Computed values

Task: estimate the SOGGA result for ordered GaP0.2As0.4Sb0.4(100) surface (space group I-4m2) (8.2-Å-thick slab) (remark: doubtful: it includes the strain energy of another functional's geometry).
Answer: specific surface energy 0.63 J m-2

Q: What does PET-MAD-S 1.6 (machine-learned potential) give for BeHg2ZnSeTe3 (space group Pm)?
A: The formation enthalpy is -0.39 eV per atom.

Task: estimate the PET-OMat-S (machine-learned potential) result for a neutral vacancy on the iron sublattice (site 2 of 3) in Fe14CoPt (space group Pm-3m) (32-atom supercell, referenced to the pure elements).
Answer: E_f 2.06 eV

Task: estimate the PET-MAD-S 1.6 (machine-learned potential) result for Ag5PdAl9 (space group R3).
Answer: volume per atom 17.4 Å^3/atom

Q: What does PBEsol give for ScVAu4(101) surface (space group P4/mmm) (12.8-Å-thick slab)?
A: The DOS near E_F (about ±0.2 eV) is 0.642 states/eV per atom, the spin polarisation near the Fermi level is 25.35 % and the largest local spin magnetic moment μ_spin is 2.032 Bohr magnetons.

Task: estimate the rVV10 result for an iodine-for-sulfur substitution in IrSF (space group R3m) (site fraction 1/16).
Answer: energy of substitution 2.33 eV

Task: estimate the PBEsol result for NbCoGe (space group F-43m).
Answer: electron band mass 0.24 m_0

Q: What does HSE06 give for Sc4NiCu3(110) surface (space group P4/mmm) (11.2-Å-thick slab)?
A: The calculated energy band gap is 0.00 eV.

Task: estimate the SCAN+rVV10 result for a platinum-for-gold substitution (14-fold site) in Ca3Au4Sn (space group R-3m) (site fraction 1/16) (remark: doubtful: it includes the strain energy of another functional's geometry).
Answer: energy of substitution 0.03 eV

Task: estimate the r²SCAN result for a neutral F vacancy (3-fold site) in Cs2SbOF5 (space group I4mm) (36-atom cell, from the pure elements).
Answer: E_f 4.52 eV

Q: What does r²SCAN give for a thin film exposing the (100) face of CeCoGeH (roughly 10 Å in thickness, outermost Ce sites occupied by La)?
A: The vacuum work function is 3.07 eV.

Q: What does r2SCAN+rVV10+SOC give for LuPb2(101) surface (space group I4/mmm) (7.3-Å-thick slab)?
A: The DOS near E_F (about ±0.2 eV) is 0.722 states/eV per atom.